Calculated properties

Compound & Space group & Case & Theory & Remark & Result \\
\hline
CaCuScSeS$_2$ & Cmcm & conduction electrons & HSE06 + spin-orbit coupling & - & Seebeck coefficient (1e+18 cm⁻³ doping, 600 K) -582 μV K⁻¹; Seebeck coefficient (1e+19 cm⁻³ doping, 600 K) -385 μV K⁻¹; Seebeck coefficient (1e+20 cm⁻³ doping, 600 K) -198 μV K⁻¹; Seebeck coefficient (1e+21 cm⁻³ doping, 600 K) -68 μV K⁻¹ \\
MgZnO2 & Pmc21 & holes & r²SCAN + spin-orbit coupling & - & Seebeck coefficient (1e+18 cm⁻³ doping, 600 K) 804 μV K⁻¹; Seebeck coefficient (1e+19 cm⁻³ doping, 600 K) 606 μV K⁻¹; Seebeck coefficient (1e+20 cm⁻³ doping, 600 K) 408 μV K⁻¹; Seebeck coefficient (1e+21 cm⁻³ doping, 600 K) 219 μV K⁻¹ \\
Rb2BeF4 & Pnma & electrons & HSE06 + spin-orbit coupling & - & Seebeck coefficient (1e+18 cm⁻³ doping, 600 K) -495 μV K⁻¹; Seebeck coefficient (1e+19 cm⁻³ doping, 600 K) -299 μV K⁻¹; Seebeck coefficient (1e+20 cm⁻³ doping, 600 K) -125 μV K⁻¹ \\
Te$_2$Se & P6$_3$mc & valence-band holes & HSE06 + spin-orbit coupling & - & Seebeck coefficient (1e+18 cm⁻³ doping, 600 K) 186 μV K⁻¹; Seebeck coefficient (1e+19 cm⁻³ doping, 600 K) 485 μV K⁻¹; Seebeck coefficient (1e+20 cm⁻³ doping, 600 K) 308 μV K⁻¹; Seebeck coefficient (1e+21 cm⁻³ doping, 600 K) 127 μV K⁻¹ \\
ZnSnP2 & P-4m2 & holes & HSE06 + spin-orbit coupling & - & Seebeck coefficient (1e+18 cm⁻³ doping, 600 K) 604 μV K⁻¹; Seebeck coefficient (1e+19 cm⁻³ doping, 600 K) 408 μV K⁻¹; Seebeck coefficient (1e+20 cm⁻³ doping, 600 K) 224 μV K⁻¹; Seebeck coefficient (1e+21 cm⁻³ doping, 600 K) 81 μV K⁻¹ \\
Ca$_2$BN$_2$Cl & Pnma & conduction electrons & HSE06 + spin-orbit coupling & - & Seebeck coefficient (1e+18 cm⁻³ doping, 600 K) -477 μV K⁻¹; Seebeck coefficient (1e+19 cm⁻³ doping, 600 K) -282 μV K⁻¹; Seebeck coefficient (1e+20 cm⁻³ doping, 600 K) -115 μV K⁻¹ \\
cubic perovskite rubidium lead fluoride & Pm$\bar{3}$m & valence-band holes & HSE06 + spin-orbit coupling & - & Seebeck coefficient (1e+18 cm⁻³ doping, 600 K) 442 μV K⁻¹; Seebeck coefficient (1e+19 cm⁻³ doping, 600 K) 249 μV K⁻¹; Seebeck coefficient (1e+20 cm⁻³ doping, 600 K) 93 μV K⁻¹ \\
BaTeSe & Imm2 & conduction electrons & HSE06 + spin-orbit coupling & - & Seebeck coefficient (1e+18 cm⁻³ doping, 600 K) -8 μV K⁻¹; Seebeck coefficient (1e+19 cm⁻³ doping, 600 K) -7 μV K⁻¹; Seebeck coefficient (1e+20 cm⁻³ doping, 600 K) -7 μV K⁻¹; Seebeck coefficient (1e+21 cm⁻³ doping, 600 K) -1 μV K⁻¹ \\
Mg$_2$AlSbO$_6$ & R3 & valence-band holes & HSE06 + spin-orbit coupling & - & Seebeck coefficient (1e+18 cm⁻³ doping, 600 K) 832 μV K⁻¹; Seebeck coefficient (1e+19 cm⁻³ doping, 600 K) 634 μV K⁻¹; Seebeck coefficient (1e+20 cm⁻³ doping, 600 K) 436 μV K⁻¹; Seebeck coefficient (1e+21 cm⁻³ doping, 600 K) 245 μV K⁻¹ \\
LiScP$_2$O$_7$ (lithium scandium pyrophosphate) & P2$_1$ & valence-band holes & HSE06 + spin-orbit coupling & The holes are so heavy that they may hop rather than move in bands, which the calculation assumes & Seebeck coefficient (1e+18 cm⁻³ doping, 600 K) 814 μV K⁻¹; Seebeck coefficient (1e+19 cm⁻³ doping, 600 K) 616 μV K⁻¹; Seebeck coefficient (1e+20 cm⁻³ doping, 600 K) 417 μV K⁻¹; Seebeck coefficient (1e+21 cm⁻³ doping, 600 K) 214 μV K⁻¹ \\
MgMoN2 & P63/mmc & electrons & HSE06 + spin-orbit coupling & - & Seebeck coefficient (1e+18 cm⁻³ doping, 600 K) -659 μV K⁻¹; Seebeck coefficient (1e+19 cm⁻³ doping, 600 K) -461 μV K⁻¹; Seebeck coefficient (1e+20 cm⁻³ doping, 600 K) -263 μV K⁻¹; Seebeck coefficient (1e+21 cm⁻³ doping, 600 K) -79 μV K⁻¹ \\
Y$_3$Ga$_5$TiO$_{14}$ & P321 & valence-band holes & r²SCAN + spin-orbit coupling & - & Seebeck coefficient (1e+18 cm⁻³ doping, 600 K) 750 μV K⁻¹; Seebeck coefficient (1e+19 cm⁻³ doping, 600 K) 552 μV K⁻¹; Seebeck coefficient (1e+20 cm⁻³ doping, 600 K) 354 μV K⁻¹; Seebeck coefficient (1e+21 cm⁻³ doping, 600 K) 165 μV K⁻¹ \\
Ba$_5$P$_2$O$_2$ & Ima2 & conduction electrons & HSE06 + spin-orbit coupling & - & Seebeck coefficient (1e+18 cm⁻³ doping, 600 K) -476 μV K⁻¹; Seebeck coefficient (1e+19 cm⁻³ doping, 600 K) -284 μV K⁻¹; Seebeck coefficient (1e+20 cm⁻³ doping, 600 K) -140 μV K⁻¹; Seebeck coefficient (1e+21 cm⁻³ doping, 600 K) -57 μV K⁻¹ \\
SrNi2S4 & P21/m & holes & r²SCAN + spin-orbit coupling & The undoped crystal's own electrons and holes change the coefficient by 10 μV/K or more up to 10¹⁹ per cm³ at 600 K and up to 10²⁰ at 900 K, and the second set's often at heavier doping and lower temperature too. Those values, of which some even have their sign reversed, hang on the gap, and on giving electrons and holes the same relaxation time. r2SCAN usually makes a gap too narrow & Seebeck coefficient (1e+18 cm⁻³ doping, 600 K) -65 μV K⁻¹; Seebeck coefficient (1e+19 cm⁻³ doping, 600 K) 576 μV K⁻¹; Seebeck coefficient (1e+20 cm⁻³ doping, 600 K) 406 μV K⁻¹; Seebeck coefficient (1e+21 cm⁻³ doping, 600 K) 211 μV K⁻¹ \\
UO$_2$(SeO$_3$) (uranyl selenite) & P2$_1$/m & conduction electrons & r²SCAN + spin-orbit coupling & The electrons are so heavy that they may hop rather than move in bands, which the calculation assumes & Seebeck coefficient (1e+18 cm⁻³ doping, 600 K) -851 μV K⁻¹; Seebeck coefficient (1e+19 cm⁻³ doping, 600 K) -652 μV K⁻¹; Seebeck coefficient (1e+20 cm⁻³ doping, 600 K) -454 μV K⁻¹; Seebeck coefficient (1e+21 cm⁻³ doping, 600 K) -253 μV K⁻¹ \\
Hg$_2$CdSeS$_2$ & Cmc2$_1$ & valence-band holes & r²SCAN + spin-orbit coupling & The undoped crystal's own electrons and holes change the coefficient by 10 μV/K or more up to 10¹⁹ per cm³ at 600 K and up to 10²⁰ at 900 K, and the second set's often at heavier doping and lower temperature too. Those values, of which some even have their sign reversed, hang on the gap, and on giving electrons and holes the same relaxation time. r2SCAN usually makes a gap too narrow. HSE06 gives these bands a gap of 0.79 eV & Seebeck coefficient (1e+18 cm⁻³ doping, 600 K) -117 μV K⁻¹; Seebeck coefficient (1e+19 cm⁻³ doping, 600 K) 389 μV K⁻¹; Seebeck coefficient (1e+20 cm⁻³ doping, 600 K) 265 μV K⁻¹; Seebeck coefficient (1e+21 cm⁻³ doping, 600 K) 107 μV K⁻¹ \\
CaMgZnF$_6$ & P$\bar{3}$1c & conduction electrons & HSE06 + spin-orbit coupling & - & Seebeck coefficient (1e+18 cm⁻³ doping, 600 K) -505 μV K⁻¹; Seebeck coefficient (1e+19 cm⁻³ doping, 600 K) -309 μV K⁻¹; Seebeck coefficient (1e+20 cm⁻³ doping, 600 K) -135 μV K⁻¹ \\
Ca2HfS4 & Cmmm & holes & HSE06 + spin-orbit coupling & - & Seebeck coefficient (1e+18 cm⁻³ doping, 600 K) 638 μV K⁻¹; Seebeck coefficient (1e+19 cm⁻³ doping, 600 K) 442 μV K⁻¹; Seebeck coefficient (1e+20 cm⁻³ doping, 600 K) 264 μV K⁻¹; Seebeck coefficient (1e+21 cm⁻³ doping, 600 K) 138 μV K⁻¹ \\
beta-aluminum titanate & Cmcm & conduction electrons & r²SCAN + spin-orbit coupling & - & Seebeck coefficient (1e+18 cm⁻³ doping, 600 K) -735 μV K⁻¹; Seebeck coefficient (1e+19 cm⁻³ doping, 600 K) -537 μV K⁻¹; Seebeck coefficient (1e+20 cm⁻³ doping, 600 K) -342 μV K⁻¹; Seebeck coefficient (1e+21 cm⁻³ doping, 600 K) -172 μV K⁻¹ \\
Al$_5$O$_6$(BO$_3$) & Cmc2$_1$ & conduction electrons & r²SCAN + spin-orbit coupling & - & Seebeck coefficient (1e+18 cm⁻³ doping, 600 K) -493 μV K⁻¹; Seebeck coefficient (1e+19 cm⁻³ doping, 600 K) -297 μV K⁻¹; Seebeck coefficient (1e+20 cm⁻³ doping, 600 K) -123 μV K⁻¹ \\
Ga2Si2O7 & P21/c & holes & HSE06 + spin-orbit coupling & The holes are so heavy that they may hop rather than move in bands, which the calculation assumes & Seebeck coefficient (1e+18 cm⁻³ doping, 600 K) 849 μV K⁻¹; Seebeck coefficient (1e+19 cm⁻³ doping, 600 K) 650 μV K⁻¹; Seebeck coefficient (1e+20 cm⁻³ doping, 600 K) 452 μV K⁻¹; Seebeck coefficient (1e+21 cm⁻³ doping, 600 K) 252 μV K⁻¹ \\
Cu3TaSe3S & R3m & electrons & r²SCAN + spin-orbit coupling & - & Seebeck coefficient (1e+18 cm⁻³ doping, 600 K) -708 μV K⁻¹; Seebeck coefficient (1e+19 cm⁻³ doping, 600 K) -510 μV K⁻¹; Seebeck coefficient (1e+20 cm⁻³ doping, 600 K) -312 μV K⁻¹; Seebeck coefficient (1e+21 cm⁻³ doping, 600 K) -123 μV K⁻¹ \\
hexagonal lanthanum bromide & - & valence-band holes & r²SCAN + spin-orbit coupling & - & Seebeck coefficient (1e+18 cm⁻³ doping, 600 K) 707 μV K⁻¹; Seebeck coefficient (1e+19 cm⁻³ doping, 600 K) 509 μV K⁻¹; Seebeck coefficient (1e+20 cm⁻³ doping, 600 K) 314 μV K⁻¹; Seebeck coefficient (1e+21 cm⁻³ doping, 600 K) 134 μV K⁻¹ \\
InAsTe$_3$ & P2$_1$/m & valence-band holes & r²SCAN + spin-orbit coupling & The undoped crystal's own electrons and holes change the coefficient by 10 μV/K or more up to 10²⁰ per cm³ at 300 K, up to 10²¹ at 600 K and up to 10²¹ at 900 K, and the second set's often at heavier doping and lower temperature too. Those values, of which some even have their sign reversed, hang on the overlap, and on giving electrons and holes the same relaxation time. r2SCAN can close a real gap. HSE06 gives these bands a gap of 0.09 eV & Seebeck coefficient (1e+18 cm⁻³ doping, 600 K) -30 μV K⁻¹; Seebeck coefficient (1e+19 cm⁻³ doping, 600 K) -20 μV K⁻¹; Seebeck coefficient (1e+20 cm⁻³ doping, 600 K) 63 μV K⁻¹; Seebeck coefficient (1e+21 cm⁻³ doping, 600 K) 110 μV K⁻¹ \\
LaTiGe$_3$ & P6$_3$/mmc & valence-band holes & HSE06 + spin-orbit coupling & - & Seebeck coefficient (1e+18 cm⁻³ doping, 600 K) -14 μV K⁻¹; Seebeck coefficient (1e+19 cm⁻³ doping, 600 K) -13 μV K⁻¹; Seebeck coefficient (1e+20 cm⁻³ doping, 600 K) -13 μV K⁻¹; Seebeck coefficient (1e+21 cm⁻³ doping, 600 K) -4 μV K⁻¹ \\
Ag$_2$VO$_2$(PO$_4$) (silver vanadium phosphorus oxide) & C2/m & conduction electrons & HSE06 + spin-orbit coupling & - & Seebeck coefficient (1e+18 cm⁻³ doping, 600 K) -792 μV K⁻¹; Seebeck coefficient (1e+19 cm⁻³ doping, 600 K) -594 μV K⁻¹; Seebeck coefficient (1e+20 cm⁻³ doping, 600 K) -395 μV K⁻¹; Seebeck coefficient (1e+21 cm⁻³ doping, 600 K) -192 μV K⁻¹ \\
CaC2O2N2 & R3c & holes & r²SCAN + spin-orbit coupling & - & Seebeck coefficient (1e+18 cm⁻³ doping, 600 K) 792 μV K⁻¹; Seebeck coefficient (1e+19 cm⁻³ doping, 600 K) 593 μV K⁻¹; Seebeck coefficient (1e+20 cm⁻³ doping, 600 K) 394 μV K⁻¹; Seebeck coefficient (1e+21 cm⁻³ doping, 600 K) 190 μV K⁻¹ \\
La$_2$TeS$_2$ & P$\bar{3}$m1 & conduction electrons & r²SCAN + spin-orbit coupling & - & Seebeck coefficient (1e+18 cm⁻³ doping, 600 K) -597 μV K⁻¹; Seebeck coefficient (1e+19 cm⁻³ doping, 600 K) -400 μV K⁻¹; Seebeck coefficient (1e+20 cm⁻³ doping, 600 K) -212 μV K⁻¹; Seebeck coefficient (1e+21 cm⁻³ doping, 600 K) -80 μV K⁻¹ \\
ordered ZnTe$_{0.25}$Se$_{0.75}$ & R3m & conduction electrons & HSE06 + spin-orbit coupling & - & Seebeck coefficient (1e+18 cm⁻³ doping, 600 K) -331 μV K⁻¹; Seebeck coefficient (1e+19 cm⁻³ doping, 600 K) -152 μV K⁻¹; Seebeck coefficient (1e+20 cm⁻³ doping, 600 K) -46 μV K⁻¹ \\
HgZnTe2 & Pmn21 & electrons & r²SCAN + spin-orbit coupling & The undoped crystal's own electrons and holes change the coefficient by 10 μV/K or more up to 10¹⁸ per cm³ at 900 K, and the second set's often at heavier doping and lower temperature too. Those values hang on the gap, and on giving electrons and holes the same relaxation time. r2SCAN usually makes a gap too narrow. HSE06 gives these bands a gap of 0.69 eV & Seebeck coefficient (1e+18 cm⁻³ doping, 600 K) -202 μV K⁻¹; Seebeck coefficient (1e+19 cm⁻³ doping, 600 K) -84 μV K⁻¹ \\
P$_2$Te$_2$O$_9$ & Cc & valence-band holes & HSE06 + spin-orbit coupling & - & Seebeck coefficient (1e+18 cm⁻³ doping, 600 K) 748 μV K⁻¹; Seebeck coefficient (1e+19 cm⁻³ doping, 600 K) 550 μV K⁻¹; Seebeck coefficient (1e+20 cm⁻³ doping, 600 K) 352 μV K⁻¹; Seebeck coefficient (1e+21 cm⁻³ doping, 600 K) 159 μV K⁻¹ \\
NaCaSiO$_3$(OH) & P2$_1$ & valence-band holes & r²SCAN + spin-orbit coupling & The holes are so heavy that they may hop rather than move in bands, which the calculation assumes & Seebeck coefficient (1e+18 cm⁻³ doping, 600 K) 822 μV K⁻¹; Seebeck coefficient (1e+19 cm⁻³ doping, 600 K) 623 μV K⁻¹; Seebeck coefficient (1e+20 cm⁻³ doping, 600 K) 425 μV K⁻¹; Seebeck coefficient (1e+21 cm⁻³ doping, 600 K) 227 μV K⁻¹ \\